DFT results

At the r2SCAN level, a Zn atom (bonded to 4 O; 3.61 Å from the defect) at interstitial H (charge -1; as H on metal; nearest metals Zn at 1.7 Å, In at 1.9 Å, Zn at 2.2 Å, Zn at 3.3 Å and In at 3.5 Å) in amorphous In-Ga-Zn oxide (In:Ga:Zn = 5:1:6) (remark: such values missed their lab check; a learned potential made the glass; usually not the lowest form at this charge) shows a QCC C_Q for Zn-67 of 20.8 MHz and an electric-field-gradient (EFG) asymmetry η of 0.36.